crystal; space group; system; functional; remark; result
Ba2CdSb2; Cmc2_1, No. 36; -; PBEsol; -; "hole effective mass mh* harmonically averaged over directions 0.227 m0; modulus of rigidity (Hill average) 17.74 GPa; isotropic Young's modulus in the Voigt–Reuss–Hill (VRH) scheme 45.10 GPa; VRH Poisson's ratio 0.271; longitudinal wave velocity of the polycrystalline aggregate 3.145 km/s"
Rb2ScSbTe4; P2/m, No. 10; -; mBEEF; doubtful; hole effective mass mh* harmonically averaged over directions 0.354 m0
(001) Y2InN surface; Cmcm, No. 63; 7.2 Å thin film; HSEsol; -; computed energy band gap 0.00 eV
In4Ga2AlP7; Cm, No. 8; neutral vacancy on the Ga sublattice (V_{Ga}) (site 1 of 2), 42-atom host supercell, chemical potentials taken from the elemental phases; PBEsol; -; ΔEf 4.45 eV
CaNi4O8; R-3m; F substituting for O (site 1 of 2), 1 in 16; r2SCAN; -; "cell parameter a 5.685 Å; c lattice constant 16.55 Å; mean distance between the dopant and its 3 nearest neighbours 2.078 Å; relative variation of the volume per atom -0.339 %"
La3Bi2Te; Immm, No. 71; -; PET-OMAD-S (machine-learned potential); without LO-TO splitting; highest-frequency Γ mode without LO–TO splitting 124 cm⁻¹
(11-20) Fe3Co3Ni surface; R3m, No. 160; 6.2 Å thin film; r2SCAN; -; surface formation energy 2.41 J m⁻²
Pd2Au; I4/mmm; neutral Au-on-Pd antisite, 27-atom cell, Pd-rich; r2SCAN; -; ΔEf 0.07 eV
Rb2HfClBr5; I4mm; neutral Rb vacancy, 36-atom cell; HSE06; doubtful: a missing or small moment may come from starting with too little spin, or none; computed largest eigenvalue gap in the neighborhood of the Fermi level 4.337 eV
(100) NiAgZn4 surface; C2/m, No. 12; 12.9 Å thin film; r²SCAN+rVV10; -; average DOS within approximately ±0.2 eV of the Fermi level 0.309 states/eV per atom
SbAs5S3Se6; Cm, No. 8; -; r²SCAN+D3(BJ); -; effective mass of electrons 0.18 m0
(001) Zr6NO2 surface; Pnnm, No. 58; 9.7 Å thin film; HSE06; -; work function φ 2.84 eV
MgHgZnS3; P3m1, No. 156; neutral Zn self-interstitial (Zn_{i}), 48-atom host supercell, chemical potentials taken from the elemental phases; PBEsol; -; ΔEf 1.21 eV
(001) Ta8Pt surface; Fmmm, No. 69; 13.6 Å thin film; PBEsol; -; average DOS within approximately ±0.2 eV of the Fermi level 1.000 states/eV per atom
(010) RbBeCl3 surface; Cmc2_1, No. 36; 20.6 Å thin film; WC; -; EA 1.60 eV
Mg4Cu2Zn; R-3m; -; PET-OMAD-S (machine-learned potential); -; "modulus of rigidity (Hill average) 20.88 GPa; isotropic Young's modulus in the Voigt–Reuss–Hill (VRH) scheme 55.57 GPa; elastic stiffness coefficient c11 94.11 GPa; elastic stiffness coefficient c12 54.07 GPa; elastic stiffness coefficient c13 25.19 GPa; elastic stiffness coefficient c33 98.42 GPa"
Pd4Cu5; Immm, No. 71; -; HSE06; -; average DOS within approximately ±0.2 eV of the Fermi level 0.241 states/eV per atom
alpha-TeVO4; -; -; HSE06; -; "computed largest eigenvalue gap in the neighborhood of the Fermi level 2.765 eV; computed electronic gap between occupied and empty levels 2.765 eV; maximum site-projected spin moment 0.808 μB"
NbV2W9; Immm; -; r2SCAN; -; volume per atom 15.6 Å³/atom
YVGe; P4/nmm, No. 129; -; PBEsol; doubtful; average DOS within approximately ±0.4 eV of the Fermi level 0.805 states/eV per atom
Cs2SnHg2Te4; C2/m; (010) surface, 9.4 Å film; HISS+SOC; -; ionization energy 4.17 eV
(100) TaPd2Cu surface; I4/mmm, No. 139; 3.8 Å thin film; HSE06; -; work function φ 4.95 eV
Hf2GeSiO8; Cmmm, No. 65; neutral vacancy on the O sublattice (V_{O}) (next to 1 Ge, 1 Hf and 1 Si), 24-site supercell; LC-ωPBE; -; "computed largest eigenvalue gap in the neighborhood of the Fermi level 8.126 eV; computed electronic gap between occupied and empty levels 8.126 eV"
Ag3Sn4; P-1, No. 2; -; r2SCAN; -; "cell parameter a 4.446 Å; lattice constant b 5.846 Å; c lattice constant 6.985 Å"